r²SCAN+rVV10 predicts that the reaction Ru(EtCp)(dmpd) → C14H19Ru* + H* (by C-H scission; Ru(EtCp)(dmpd) = (2,4-dimethylpentadienyl)(ethylcyclopentadienyl)ruthenium) at a full inhibitor layer of acetylacetone (enol) (bound by Hacac → C5H7O2* + ½ H2; 2.5 per nm²), less one molecule per cell, on bare Ru(0001) (1.57 nm² cell) has a reacting C-H distance at the transition state of 1.55 Å, a reacting H-Ru distance at the transition state of 1.72 Å and a reacting C-Ru distance at the transition state of 2.33 Å.

r²SCAN+rVV10 predicts that the reaction HfCp(NMe2)3 → C11H22HfN3* + H* (by C-H scission; HfCp(NMe2)3 = (cyclopentadienyl)tris(dimethylamido)hafnium) at a full inhibitor layer of iodoethane (bound by EtI → C2H4* + I* + ½ H2; 2.7 per nm²) on clean W(110) surface (1.48 nm² of surface per supercell) (remark: an unconfirmed saddle; the inhibitors move aside, over an unknown barrier) has a reacting C-H distance at the transition state of 2.19 Å, a reacting H-W distance at the transition state of 1.84 Å and a reacting C-W distance at the transition state of 3.30 Å.

r²SCAN+rVV10 gives the reaction Mo(PhEt)2 → C16H19Mo* + H* (by C-H scission; Mo(PhEt)2 = bis(ethylbenzene)molybdenum) at a full inhibitor layer of 3-hexyne (bound by hexyne → C6H9* + ½ H2; 3.3 per nm²) on bare Mo(110) (1.54 nm² cell) a reacting C-H distance at the transition state of 1.46 Å, a reacting H-Mo distance at the transition state of 2.29 Å and a reacting C-Mo distance at the transition state of 2.44 Å.